Calculated properties

Na6OTe2 in P-3m1, No. 164 | SOGGA11-X | calculated E_gap: 3.9 eV
GeBiTe2Se in C2, No. 5, -1% biaxial strain in the (001) plane | HSE06+D3(BJ) | calculated E_gap: 0.4 eV